With GGA-PBE, we obtain for rhombohedral ordered Mg0.5Zn0.5O(11-20) (R-3m) (7.5 Å thick film) an E_vac − E_VBM of 4.71 eV.
Calculations on hexagonal NaSnSb(10-10) (P6_3mc) (3.7 Å thick film) with HSE yield an E_vac − E_VBM of 4.92 eV.
Calculations on the (010) surface of InGaAs2 (Cm) (6.2 Å film) with r2SCAN+D3(BJ) yield an E_vac − E_VBM of 5.15 eV.
Calculations on a thin film exposing the (11-20) face of RbSrCO3F (with a thickness of about 8 Å) with DFT-LDA yield an E_vac − E_VBM of 5.61 eV.
With HSEsol, we obtain for Mo replacing W in a sheet of tungsten ditelluride (WTe2) (on 1 of 12 sublattice sites) an E_vac − E_VBM of 5.14 eV.
With PBE+D3, we obtain for monoclinic ordered LiGaSe1.5S0.5(010) (Cm) (3.9 Å thick film) an E_vac − E_VBM of 6.37 eV.
With GGA-PBE, we obtain for hexagonal antiperovskite Ba3NSb(11-20) (15.2 Å thick film) an E_vac − E_VBM of 2.27 eV.
With r²SCAN, we obtain for orthorhombic In2AlAs2Sb(100) (Imm2) (6.5 Å thick film) an E_vac − E_VBM of 5.09 eV.
Calculations on a 2D form of monoclinic ordered InSe0.75S0.25 (Cm) (1L) with DFT-LDA yield an E_vac − E_VBM of 6.22 eV.
Calculations on the (0001) surface of CaMg2Bi2 (P-3m1) (22.8 Å film) with PBEsol+D3(BJ) yield an E_vac − E_VBM of 3.76 eV.
With GGA-PBE, we obtain for diamond cubic silicon(111) (film thickness: 9.5 Å, termination: H) an E_vac − E_VBM of 4.84 eV.
With HSE06@PBE, we obtain for rhombohedral ordered Sn0.5Ge0.5Se0.5Te0.5(11-20) (R3m) (6.3 Å thick film) an E_vac − E_VBM of 4.70 eV.
Calculations on the (010) surface of Ga5P2As2Sb (Cm) (4.0 Å film) with PBE0@PBE yield an E_vac − E_VBM of 5.98 eV.
With GGA-PBE, we obtain for a (100) film of HfTiO4 (about 8 Å thick) an E_vac − E_VBM of 6.83 eV.
With PBE+D3, we obtain for the (11-20) surface of Al2PSb (R3m) (4.1 Å film) an E_vac − E_VBM of 5.53 eV.
With r2SCAN+D3(BJ), we obtain for a 2D form of monoclinic BiSbTe3 (P2_1/m) (2 ML) an E_vac − E_VBM of 4.89 eV.
Calculations on the (11-20) surface of CuInO2 (P3m1) (3.4 Å film) with GGA-PBEsol yield an E_vac − E_VBM of 5.09 eV.
Calculations on a 2D form of monoclinic palladium selenite (PdSeO3) (P2_1/m) (1L) with optB88-vdW yield an E_vac − E_VBM of 5.35 eV.
Calculations on the (010) surface of HfZrO4 (Pc) (15.7 Å film) with GGA-PBEsol yield an E_vac − E_VBM of 7.32 eV.
With HSE06@PBE, we obtain for a 2D form of monoclinic ordered SnSe1.25S0.75 (Cm) (2 ML) (remark: doubtful) an E_vac − E_VBM of 6.53 eV.
Calculations on monoclinic Sn2SiGe3(010) (Cm) (film thickness: 6.4 Å, termination: H) with GGA-PBEsol yield an E_vac − E_VBM of 4.71 eV.
In the lab, SnS2 (P-3m1) shows an ionisation energy of 6.44 eV (single crystal, 300 K, slight surface contamination, possible band bending, XPS). Calculations on a 2D form of 4H-tin disulfide (2 ML) with PBE0@PBE yield an E_vac − E_VBM of 7.64 eV.
Calculations on orthorhombic GeSi5(100) (Imm2) (film thickness: 5.8 Å, termination: H) with HSEsol yield an E_vac − E_VBM of 5.28 eV.
Calculations on trigonal ordered InAs0.75Sb0.25(11-20) (P3m1) (6.7 Å thick film) with PBE+D3(BJ) yield an E_vac − E_VBM of 4.95 eV.